With DFT-r2SCAN, we obtain for VHgC4N4S4 (space group I-4, #82) a volume of 21.5 A^3/atom. With HISS, we obtain for NiPdBa2Sb2 (space group P-6m2, #187) a volume of 29.2 A^3/atom.